First-principles data

Q: What does ωB97M-V without VV10//ωB97X-D3(BJ) give for gaseous GeMe3 (name: trimethylgermanium) (remark: not checked against measurements)?
A: The mean static electronic polarizability is 11.3 Å³.

Task: estimate the transition-state theory on optB88-vdW//r²SCAN+rVV10 result for the reaction Hf(NEtMe)4 → C12H31HfN4* + H* (by C-H scission, with further changes of bonds; Hf(NEtMe)4 = tetrakis(ethylmethylamido)hafnium) on bare C54-TiSi2(001) (1.57 nm² cell, gas at 10 Pa) (remark: r2SCAN+rVV10 missed its lab check on sticking probabilities; assumes that the H is carried off; includes a rearrangement of the surface; other bonds change too; the slab has a lower form).
Answer: log10 of the net rate per site in s⁻¹, ignoring competing reactions (150 °C) -0.4, log10 of the net rate per site in s⁻¹, ignoring competing reactions (250 °C) 1.9, log10 of the net rate per site in s⁻¹, ignoring competing reactions (350 °C) 3.4 and log10 of the net rate per site in s⁻¹, ignoring competing reactions (450 °C) 3.9

Task: estimate the r²SCAN + T-matrix and Boltzmann transport result for As on Si's site in diamond cubic Si (space group Fd-3m) (charge +1, no free-carrier scattering) (remark: this method missed its lab check on dopants that give free carriers).
Answer: threshold defect concentration (lowering the lattice thermal conductivity at 300 K by 10%) 1.1e+19 cm⁻³ and threshold defect concentration (lowering the lattice thermal conductivity at 300 K by 50%) 1.9e+20 cm⁻³

Task: estimate the transition-state theory on ωB97M-V//r²SCAN+rVV10 result for the reaction O-Hf(NEtMe)3* → O-HfH(NEtMe)2* + MeN=CHMe (β-hydride elimination; following O-H* + Hf(NEtMe)4 → O-Hf(NEtMe)3* + HNEtMe; the grafted Hf is bonded to one O and one OH of the surface) on α-cristobalite SiO2(101) surface with a single-silanol density of 4.9 nm⁻² (1.63 nm² cell) (remark: not checked against measurements; the products lie above the transition state; the saddle may be that of another motion).
Answer: log10 of the rate constant of crossing the barrier in s⁻¹ (100 °C) -8.3, log10 of the rate constant of crossing the barrier in s⁻¹ (200 °C) -3.8, log10 of the rate constant of crossing the barrier in s⁻¹ (300 °C) -0.9 and log10 of the rate constant of crossing the barrier in s⁻¹ (400 °C) 1.2

Q: What does rev-vdW-DF2 give for the surface reaction N(CH3)3_ads → CH3N(CH2)CH3_ads + H_ads on single-crystal Ir(111) (remark: not checked against measurements)?
A: The reaction energy (each species adsorbed separately) is -0.29 eV.

Task: estimate the a collision-limit estimate on ωB97M(2)//PBE0-D3(BJ) result for the gas-phase reaction W(OMe)5 → W(OMe)4 + OMe (remark: not checked against measurements).
Answer: log10 of an upper bound on the high-pressure rate constant in s⁻¹ (200 °C) -15.9, log10 of an upper bound on the high-pressure rate constant in s⁻¹ (300 °C) -9.9 and log10 of an upper bound on the high-pressure rate constant in s⁻¹ (400 °C) -5.7

Task: estimate the r²SCAN+rVV10 result for PH3 on TiN(111) with the next N layer replaced by a full layer of O (coverage 1.08 per nm², intact) (remark: an idealized termination).
Answer: deformation energy of the surface 0.00 eV, deformation energy of the adsorbate 0.00 eV, interaction energy of the deformed adsorbate and surface -0.19 eV, nonlocal dispersion term of the adsorption energy -0.14 eV, zero-point energy change on adsorption 0.03 eV and highest harmonic wavenumber of the adsorbate 2402 cm-1

Task: estimate the HSE06 on r²SCAN geometries result for Mo interstitial in a-TiO2 (charge +3, mean over cells) (remark: not checked against measurements; a learned potential made the glass; a lower path may be missing; charge or spin leaves the guest in some cells; an electronic state is unsure).
Answer: barrier to migrate 10 Å from its lowest site 3.30 eV

Q: What does rev-vdW-DF2 with HSE06 band edges give for interstitial W in CaF2 (space group Fm-3m) (with the pure elements as reservoirs) (remark: a lower state may be missing; an unsure finite-size correction; not checked against measurements)?
A: The formation energy with Fermi level in mid gap is 6.50 eV and the most stable charge with Fermi level in mid gap is 2 e.

Q: What does HSE06 on r²SCAN+rVV10 geometries give for Sc_Al at the 180° domain wall parallel to (21-30) in hexagonal wurtzite AlN (an IDB* with a kink every 2½ cells, whose step moves those kinks, at -2% biaxial strain across the polar axis, charge 0, one defect per 81 Å² of wall) (remark: not checked against measurements)?
A: The barrier for the wall to step through the defect (easier direction) is 1.067 eV, the barrier for the wall to step through the defect (harder direction) is 1.083 eV, the highest overall climb for the wall to pass the defect (easier direction) is 1.336 eV, the highest overall climb for the wall to pass the defect (harder direction) is 1.353 eV and the barrier for the same area of wall without the defect is 1.235 eV.

Q: What does LAK ΔSCF on r²SCAN geometries give for an O atom (of a hydroxyl; neighbours Zn at 2.09 Å (which has 4 O), In at 2.28 Å (6 O), In at 2.52 Å (6 O); H at 0.977 Å; 0.98 Å from the defect) at interstitial H (charge +1; as a hydroxyl; nearest metals Zn at 2.4 Å, Zn at 2.6 Å, In at 2.7 Å, Ga at 3.0 Å and In at 3.0 Å) in melt-quenched amorphous InGaZnO4 (quench rate 270 K/ps) (remark: a learned potential made the glass; includes a lasting rearrangement of the glass; without the cell's charged background, about 0.2 eV higher per unit of positive charge)?
A: The core-level O 1s binding-energy shift (relative to its element's mean in the defect-free film) is 0.97 eV.

Q: What does ωB97M-V//ωB97X-D3(BJ) give for the gas-phase dissociative electron attachment e⁻ + GeCl3(OPh) → GeCl2(OPh) + Cl⁻ (remark: not checked against measurements)?
A: The thermochemical threshold energy at 0 K is 0.27 eV.

Q: What does ωB97M-V/SMD//B3LYP-D4 give for the process HF + Ge(OH)3(NHGe(OH)3) → Ge(OH)3(NH2) + GeF(OH)3 in the aqueous phase (undissociated molecules at 1 mol/L in pure water, no explicit solvent) (remark: checked against only a few measurements; the continuum hydrates HF too weakly)?
A: The Gibbs energy of reaction at 25 °C is -44.5 kJ/mol and the electronic energy of reaction is -29.2 kJ/mol.

Task: estimate the r²SCAN+rVV10 result for the reaction In* + 3 F* + 3 HCl(g) → In vacancy + InCl3(g) + 3 HF(g) at a top In atom (originally bonded to 6 F) on InF3(01-12) (1.17 nm² cell) (remark: this method missed its lab check on which materials etch).
Answer: overall reaction energy per atom removed 3.23 eV

Q: What does rev-vdW-DF2 with HSE06 band edges give for interstitial arsenic (As(i)) in γ-indium monoselenide (space group R3m, No. 160) (with the pure elements as reservoirs) (remark: a lower state may be missing; not checked against measurements)?
A: The formation energy with Fermi level in mid gap is 1.94 eV and the most stable charge with Fermi level in mid gap is 0.00 e.

Task: estimate the r²SCAN+rVV10 result for the reaction O-H* + AlMe3 → O-AlMe2* + CH4 (first ligand exchange) on hydroxylated monoclinic HfO2(-111), with 2.3 terminal OH and 2.3 bridging OH per nm² (1.31 nm² cell) (remark: not checked against measurements).
Answer: adsorption energy before reaction (negative if bound) -2.17 eV, reaction energy (from the separated reactants to the separated products) -3.20 eV, reaction energy (from the separated reactants to the separated products, at the best site found) -3.37 eV, reaction energy (from the separated reactants to the adsorbed products, before desorption) -3.32 eV and desorption energy of the gaseous product 0.12 eV